When Al_1 on Ag(110) is calculated with RPBE (remark: the same calculation in r2SCAN+rVV10 missed its lab check on metal adatoms), the adatom binding energy relative to the free atom (negative = bound) is -2.788 eV. We ran RPBE//r2SCAN+rVV10 on the ligand transfer O* + CCl4 → O-CCl3* + Cl*, which hands Cl to a top Y atom (originally bonded to 5 O) on clean Y2O3(111) surface of the bixbyite phase (1.94 nm² cell) (remark: not checked against measurements; a lower path may exist; the ligand ends on another atom) and found that its intrinsic barrier from the adsorbed state is 0.35 eV, its TS energy relative to separated reactants is 0.41 eV, its reverse reaction barrier is 3.19 eV and its Ea,overall (largest rise from any state to a later one) is 0.41 eV. When a Zn atom (bonded to 4 O; 3.85 Å from the defect) at an O vacancy with one H 3.5 Å away (charge -1; as H on metal; the missing O was bonded to 1 In, 1 Ga and 1 Zn; the metals nearest to the vacant site are Zn at 1.7 Å, In at 1.9 Å, In at 2.4 Å, Zn at 3.3 Å and In at 3.4 Å) in amorphous In-Ga-Zn-O (In:Ga:Zn = 2:1:2) is calculated with DFT (r2SCAN) (remark: such values missed their lab check; a learned potential made the glass; it may ionize in a larger cell; metals trap two of the electrons, and in HSE06 such forms are almost never as stable as charge +1), the ⁶⁷Zn NQCC (C_Q) is -17.2 MHz and the quadrupolar asymmetry parameter ηQ is 0.51. When the reaction Si2H6* → SiH3SiH2* + H* on Si-terminated PtSi(011) (axes b < a < c) precovered with 6.3 Cl per nm² (1.58 nm² cell) is calculated with harmonic transition-state theory on r2SCAN+rVV10//rev-vdW-DF2 (remark: the same calculation in rev-vdW-DF2 missed its lab check on clean surfaces' barriers; the surface itself rearranges), the base-10 logarithm of the per-site reverse rate constant in s⁻¹ at 300 °C and unit coverages is 9.0. We ran r2SCAN+rVV10 on the reaction O-H* + O-ZnEt* → (O)2Zn* + C2H6 (later ligand exchange; following O-H* + ZnEt2 → O-ZnEt* + C2H6; the grafted Zn is bonded to one O and one OH of the surface) on hydroxylated rutile SnO2(110), with 4.7 terminal OH and 4.7 bridging OH per nm² (1.29 nm² cell) (remark: not checked against measurements; sensitive to the slab's thickness) and found that its reaction energy to the separated products is 0.48 eV, its reaction energy to the adsorbed products, before desorption is -0.03 eV and its ΔE_des of the gaseous product is 0.51 eV. When the reaction Al(CH3CH(CH2)CH3)2(acac)* → Al(CH3CH(CH2)CH3)2* + acac* on Al/Cu-terminated η2-CuAl(001) (axes b < c < a) (acac: acetylacetonate) is calculated with r2SCAN+rVV10//rev-vdW-DF2 (remark: this method puts whole depositions too far uphill), the energy change of the surface reaction, each species adsorbed on its own is 0.88 eV. We ran harmonic transition-state theory on rev-vdW-DF2 on the reaction Rh(EtCp)(chd)* → Rh(EtCp)* + chd* on Rh(111) precovered with 7.6 O per nm² (1.57 nm² cell, chd: 1,3-cyclohexadiene) (remark: this method missed its lab check on clean surfaces' barriers; the layer rearranges into a lower form than its reference; includes a transfer of charge that depends on the cell, and is probably overstated; the layer has a lower arrangement that the search missed; counts from the reactant's rearranged layer; the top may be too high, as its layer is in a higher form than the reactant's; the search may have missed a lower arrangement of the layer; DFT didn't follow the whole path; may be too fast, as any rise to the separated fragments isn't counted) and found that its log10(kf/s⁻¹) at 200 °C is 2.4, its log10(kf/s⁻¹) at 300 °C is 4.1 and its log10(kf/s⁻¹) at 400 °C is 5.3. When an additional nickel atom in the amorphous Al2SiO5 matrix (charge +1, mean over cells) is calculated with PBEsol on r2SCAN geometries (remark: not checked against measurements; a learned potential made the glass), the activation barrier for moving 10 Å from the ground-state site is 1.33 eV. When Mg_Ti–F_O in tetragonal SrTiO3 (charge 0, spin 1/2, on the O site with 4 Sr and 2 Ti at a mean 2.49 Å, about C1 symmetry, nucleus: F with 1 Mg at 2.02 Å, 1 Ti at 2.13 Å and 2 Sr at 2.63 Å, part of the defect, 2.84 Å from the atom with the most spin) is calculated with hybrid DFT (HSE06) (remark: this charge is never the stable one; some of the distortion may be the host's own), the atomic spin population (Voronoi partitioning) is -0.001 electrons. We ran PBEsol on HSE06 geometries on the Y_Hf defect in o-HfO2 (Pca2_1) (charge +1, spin 1, about C1 symmetry, nucleus: O with 2 Hf at 2.11 to 2.14 Å, 1 O at 2.32 Å and 1 Y at 2.37 Å, 4.39 Å from the atom with the most spin) (remark: a lower, rearranged state exists; the defect's images may have set the spin's place; the electron may be partly the host's own) and found that its isotropic hyperfine interaction with the oxygen-17 nucleus is -14.3 MHz, its uniaxial hyperfine constant b of the oxygen-17 nucleus (A∥ = a + 2b) is -32.8 MHz, its CQ(¹⁷O) is -6.41 MHz and its atomic spin population (Voronoi partitioning) is 0.431 electrons. We ran r2SCAN-D4//ωB97X-D3(BJ) on the gas-phase ligand-exchange reaction GaH2(C2H5) + SiH4 → GaH3 + SiH3CH2CH3 (remark: not checked against measurements) and found that its H(TS) − H(separated reactants) at 298 K on the singlet (S = 0) surface is 93.2 kJ mol⁻¹. When a short-circuited Ag(111)/HfO2(001)/Ag(111) capacitor with a polar Pca2_1 film (8 cation planes thick, fcc Ag strained to fit the film, abrupt single-domain model, polarization counted from cubic fluorite) is calculated with PBEsol on r2SCAN+rVV10 geometries (remark: not checked against measurements), the electric field in the film perpendicular to the interfaces (positive in the polarisation direction) is -0.4 MV/cm. We ran G0W0@ωB97X-D3(BJ)//ωB97X-D3(BJ) on gaseous Ta(NtBu)(NEtMe)3 (name: (tert-butylimido)tris(ethylmethylamido)tantalum (TBTEMT)) (remark: not checked against measurements) and found that its ionization energy of occupied level 1, counted from the highest, degenerate levels grouped is 7.7 eV, its ionization energy of occupied level 2, counted from the highest, degenerate levels grouped is 7.9 eV, its ionization energy of occupied level 3, counted from the highest, degenerate levels grouped is 8.2 eV, its ionization energy of occupied level 4, counted from the highest, degenerate levels grouped is 8.6 eV, its ionization energy of occupied level 5, counted from the highest, degenerate levels grouped is 9.0 eV and its ionization energy of occupied level 6, counted from the highest, degenerate levels grouped is 11.1 eV. When the reaction Zn-O + H2S → Zn-SH + H-O of one molecule with one Zn-O bond in InGaZnO4 in the amorphous state (at one 2 Å bond picked for a low transition state, with the attacked Zn bonded to 4 O, and the leaving O to 1 Ga, 2 Zn and 1 In at angles of 111°, 120° and 122° to the bond) is calculated with r2SCAN+rVV10 (remark: a learned potential made the glass; other bonds change too), the ΔE_ZPE (free gas + empty glass → pre-reactive complex) is 0.11 eV. We ran ωB97M-V//ωB97X-D3(BJ) on the BBr(OH)2···H2O precursor complex on the gas-phase protolysis pathway to B(OH)3 + HBr (singlet) (remark: not checked against measurements) and found that its enthalpy minus the summed enthalpies of the isolated reactants, all at 298 K is -30.1 kJ mol⁻¹. We ran DFT (r2SCAN) on Mg/Ta co-doped zinc-blende GaN (4.17% Mg and 2.08% Ta, as fractions of cation sites) (stress-free, one quasi-random Ga45Mg2TaN48 cell) (remark: not checked against measurements) and found that its E − Ewz is 25.7 meV per formula unit. We ran r2SCAN+rVV10 on HfCp(NMe2)3 adsorbed on Si(111), with one Cl on each top Si atom (coverage 0.87 per nm², intact) (remark: the gap nearly closes, so it's sensitive to the cell and method) and found that its deformation energy of the substrate is 0.00 eV, its distortion energy of the adsorbate, E_dist,ads is 0.03 eV, its interaction energy between the deformed adsorbate and the deformed surface is -0.60 eV and its nonlocal correlation contribution to the adsorption energy (dispersion) is -0.49 eV. We ran r2SCAN-D4//ωB97X-D3(BJ) on the gas-phase dissociation YEt2(NH2) → YEt(NH2) + C2H5 (remark: not checked against measurements) and found that its bond dissociation energy D_0 is 2.54 eV. When an In atom (bonded to 5 O; 2.92 Å from the defect) at an O vacancy with one H 3.8 Å away (charge -1; as H on metal; the missing O was bonded to 3 In; the metals nearest to the vacant site are In at 1.8 Å, In at 1.9 Å, In at 2.2 Å, In at 3.5 Å and In at 3.5 Å) in In2O3 in the amorphous state is calculated with DFT (r2SCAN) (remark: not checked against measurements; a learned potential made the glass; it may ionize in a larger cell; metals trap two of the electrons, and in HSE06 such forms are almost never as stable as charge +1; without the cell's charged background, about 0.2 eV higher per unit of positive charge; with the core hole its sign may differ), the initial-state contribution to the In 1s binding energy shift from the average over In atoms in the defect-free film is 0.14 eV and the In 1s binding energy shift in the initial-state approximation, relative to the same atom without the defect is 0.06 eV. We ran DFT (r2SCAN) on an O atom (bonded to 2 In and 2 Zn; 3.75 Å from the defect) at an O vacancy with one H 2.6 Å away (charge -1; as H on metal; the missing O was bonded to 3 In; the metals nearest to the vacant site are In at 1.7 Å, In at 1.8 Å, In at 2.3 Å, In at 3.1 Å and Ga at 3.4 Å) in amorphous In-Ga-Zn-O (In:Ga:Zn = 2:1:1) (remark: not checked against measurements; a learned potential made the glass; it may ionize in a larger cell; metals trap two of the electrons, and in HSE06 such forms are almost never as stable as charge +1; without the cell's charged background, about 0.2 eV higher per unit of positive charge; with the core hole its sign may differ) and found that its initial-state contribution to the O 1s binding energy shift from the average over O atoms in the defect-free film is 0.28 eV and its O 1s binding energy shift in the initial-state approximation, relative to the same atom without the defect is -0.27 eV. We ran LC-ωPBE-D3(BJ)/SMD//B3LYP-D4 on Si-F bond breaking on halogen-etched silicon with H2O as the attacking species (Si(SiH3)3-F cluster, aq.) (2 further explicit waters, in pure water, associative path) (remark: this method missed its lab check; the change with temperature is unreliable) and found that its log10 of the Eyring rate constant per bond (s⁻¹) in pure water at 80 °C is -1.0 and its log10 of the Eyring rate constant per bond (s⁻¹) in pure water at 160 °C is -0.2. When the elementary step CH3OH* → CH3* + OH* over Ru(0001) in the presence of 2.0 preadsorbed CH2CHCHCH2 species per nm² (1.02 nm² cell) is calculated with r2SCAN+rVV10//rev-vdW-DF2 (remark: the same calculation in rev-vdW-DF2 missed its lab check on clean surfaces' barriers; a structure isn't fully relaxed; a lower path, on which other bonds change too, may exist), the transition-state energy relative to the adsorbed reactant is 1.21 eV, the reverse reaction barrier with respect to separately adsorbed products is 2.22 eV and the transition-state energy relative to the gas-phase reactant is 0.51 eV. When C_N–Be_B in BN (F-43m) (in its lowest form at each charge) is calculated with hybrid DFT (HSE06) (remark: not checked against measurements), the lowest principal elastic dipole moment at charge 0 (positive sign: defect expands the lattice) is 6.4 eV, the middle principal value of the elastic dipole tensor Pij at q = 0 (positive = expands the crystal) is 15.4 eV and the elastic dipole tensor, max. principal value (q = 0, > 0 for expansion) is 15.4 eV. When the aqueous-phase hydrolysis of the Zr-O linkage by water in the Zr(OH)3-OZr(OH)3 cluster representing ZrO2 (2 further explicit waters, in pure water, hydrolysis) is calculated with ωB97M-V/SMD//B3LYP-D4 (remark: this method missed its lab check; rough, as its top isn't a saddle; the metal has fewer neighbors than in many solids, so may react far more easily than its film; the metal may hold too few waters; ωB97M-V's barriers on metals are below measured ones; forms with a further bridge, which can be much lower, were left out), the ΔG‡(25 °C, largest rise from reactants or any earlier minimum) is 50.7 kJ mol⁻¹ and the log10 of the Eyring rate constant per bond (s⁻¹) in pure water at 25 °C is 3.9. When Sc_Mg–Al_Mg in MgO (charge +1, spin 1/2, about C2v symmetry, nucleus: O with 6 Mg at 2.08 to 2.13 Å, 3.62 Å from the atom with the most spin, mean of 4 alike) is calculated with hybrid DFT (HSE06), the isotropic hyperfine interaction with the oxygen-17 nucleus is -7.23 MHz, the uniaxial hyperfine constant b of the oxygen-17 nucleus (A∥ = a + 2b) is -0.41 MHz, the CQ(¹⁷O) is -0.30 MHz, the electric field gradient asymmetry parameter is 0.59, the atomic spin population (Voronoi partitioning) is 0.004 electrons and the PAW-sphere s spin population of the atom is 0.001 electrons. When vacancy-mediated migration of Mo in W (Pm-3n) (on W's site, paired with a vacancy of W) is calculated with DFT (r2SCAN) (remark: this method missed its lab check on differences between solutes), the diffusion activation energy at the equilibrium vacancy concentration is 6.69 eV and the Ea for diffusion at constant cv is 2.93 eV. When the gas-phase reaction WF6 + Si(NH2)(OSiH3)3 → W(NH2)F5 + SiF(OSiH3)3 (second reactant: a molecular model of an amino group on oxide; surface modeled: silicon oxynitride) is calculated with PW6B95-D3(BJ) on a saddle from the learned potential OrbMol-v2 (remark: not checked against measurements; DFT didn't confirm this saddle), the relative electronic energy of the singlet TS for step 2 of 2 (separated reactants taken as zero) is 17.5 kJ mol⁻¹. When a self-supporting film (orientation (0001), thickness 2.32 nm) of Ti (P6_3/mmc) (10 atomic layers) is calculated with DFT (r2SCAN) (remark: not checked against measurements; magnetic here, unlike the bulk, perhaps spuriously), the energy per atom relative to the bulk crystal at 0 K is 0.185 eV per atom and the surface excess energy based on nominal area at 0 K is 1.98 J m⁻². When the gas-phase dissociation LaCp2(SiH3) → LaCp2 + SiH3 is calculated with PBE0-D3(BJ)//ωB97X-D3(BJ) (remark: not checked against measurements), the bond dissociation energy D_0 is 2.53 eV. We ran DFT (r2SCAN) on an O atom (bonded to 3 In and 1 Ga; 3.25 Å from the defect) at an O vacancy with one H 6.8 Å away (charge +1; as H on metal; the missing O was bonded to 2 In, 1 Ga and 1 Zn; the metals nearest to the vacant site are Zn at 1.9 Å, In at 1.9 Å, Ga at 2.3 Å, In at 2.5 Å and In at 3.4 Å) in amorphous In-Ga-Zn-O (In:Ga:Zn = 3:2:1) (remark: not checked against measurements; a learned potential made the glass; includes a lasting rearrangement of the glass; without the cell's charged background, about 0.2 eV higher per unit of positive charge; with the core hole its sign may differ) and found that its initial-state contribution to the O 1s binding energy shift from the average over O atoms in the defect-free film is -0.07 eV and its O 1s binding energy shift in the initial-state approximation, relative to the same atom without the defect is 0.62 eV. When vacant O site near the boundary between non-crystalline La2O3 and non-crystalline HfO2 (1.2 Å into the amorphous La2O3 from interface 1, at a site bonded to 1 Hf + 3 La) is calculated with HISS (remark: one site in one model; includes a wider rearrangement of the stack; not converged with the cell's size; a lower structure may be missing; the same calculation in HSE06 missed its lab check), the ε(+2/+1) − E_VBM, a-La2O3 is 3.90 eV. When the reaction Ni(iPr-amd)2* → Ni(CH3CH(CH3)NC(CH2)NCH(CH3)CH3)(iPr-amd)* + H* on Ni/Si-terminated NiSi(111) precovered with 3.9 CH3 per nm² (1.54 nm² cell, iPr-amd: N,N'-diisopropylacetamidinate) is calculated with harmonic transition-state theory on optB88-vdW//rev-vdW-DF2 (remark: the same calculation in rev-vdW-DF2 missed its lab check on clean surfaces' barriers; the surface itself rearranges; the layer rearranges into a higher form than its reference, and a lower one may exist; may be too fast, as any rise to the separated fragments isn't counted), the log10 of the reactive sticking coefficient at 300 °C, neglecting site blocking by the layer is -11.7.